Calculated properties

Q: What does r2SCAN ΔSCF on r2SCAN+rVV10 geometries give for a surface Mo atom (bonded to 10 Mo, and to Zn of the adsorbate; level with the adsorbate-free surface's top heavy atom; one of 3 alike) beside the adsorbed product of the step ZnEt2 → ZnEt* + Et* on clean Mo(110) (coverage 0.89 per nm²) (remark: its lab check passed, but had no case like this; the product may have lower forms)?
A: The core-level Mo 3d5/2 binding energy (from the Fermi level, calibrated to one measured line) is 227.63 eV, the core-level Mo 3d5/2 binding-energy shift (relative to the substrate's own line) is -0.27 eV, the initial-state part of the Mo 3d5/2 shift (relative to the substrate's own line) is -0.16 eV and the final-state (screening) part of the Mo 3d5/2 shift (relative to the substrate's own line) is -0.11 eV.